Calculated properties

wurtzite gallium nitride (P6<sub>3</sub>mc), boron at the gallium position paired with magnesium at the gallium position, charge 0, spin 1/2, about C1 symmetry, nucleus: Ga with 4 N at 1.92 to 1.94 Å, 1.94 Å from the atom with the most spin by PBEsol on HSE06 geometries (remark: the isotropic part lacks core polarization) → A<sub>iso</sub>(⁶⁹Ga) -77.1 MHz, dipolar hyperfine coupling T(⁶⁹Ga) (A∥ = A<sub>iso</sub> + 2T) 3.15 MHz